Computed values

With DFT-r2SCAN, we obtain for Pd2Si in Fm-3m, no. 225 a bulk modulus of 176 GPa.

Calculations on TiMoCu in P4/nmm with DFT (LDA) (remark: doubtful: it includes the strain energy of another functional's geometry) yield an enthalpy of formation of -0.15 eV atom⁻¹.

Calculations on Ca2MgBeSb2H2 in P3m1, no. 156 (periodic 2/2 multilayer) with DFT (LDA) yield a calculated bandgap of 0.73 eV.

Calculations on TaNbB3 in C2/m, no. 12 (periodic 2/2 multilayer) with DFT-PBEsol yield a mean atomic volume of 9.9 Å³ per atom.